First-principles data

With hybrid DFT (HSE06), we obtain for a silicon atom occupying a gallium lattice site in Ba₂Pt₅Ga₄ in Fmmm (1 of 12 replaced) a D(E) averaged from about 0.4 eV below to about 0.4 eV above E_F of 0.308 states/eV per atom.

Calculations on the (010) facet of TiNb₂Mo₃ in Cmm2 (9.0 Å thick) with DFT (r2SCAN) yield a WF of 4.55 eV.

With r²SCAN+D3(BJ)-ATM, we obtain for MgSc3Pd2 in P4/mmm a calculated band gap of 0.00 eV.

With rev-vdW-DF2, we obtain for a neutral P vacancy in TaNb3As2P2 in C2 (32-atom cell) a D(E) averaged from about 0.4 eV below to about 0.4 eV above E_F of 0.397 states/eV per atom.

Calculations on VFeCo₄B₈ in C2/m with DFT (r2SCAN) yield a magnetization M of 0.19 Bohr magnetons per atom.

With AM05, we obtain for Hf3CoSi3 in C2/m (remark: doubtful: it includes the strain energy of another functional's geometry) an E_f of -0.95 eV/atom.

Calculations on the (10-10) surface of MgNi in P63/mmc (12.9 Å film) with hybrid DFT (HSE06) yield a calculated band gap of 0.00 eV.

Calculations on the (001) facet of BaIr₄In₆ in I4̄2m (9.9 Å thick) with r²SCAN+SOC (remark: doubtful: it includes the strain energy of another functional's geometry) yield an E_surf of 1.26 J m-2.